Experimentally, TiAl3 (I4/mmm) has a linear thermal expansion coefficient of 10.65 10⁻⁶/K (293 to 1143 K). With a learned potential, quasi-harmonic to first order, on a structure that the potential relaxed and DFT didn't, we obtain for D022 TiAl3 in I4/mmm a linear thermal expansion coefficient αc at room temperature calculated with a machine learning interatomic potential of 12.6 ppm/K.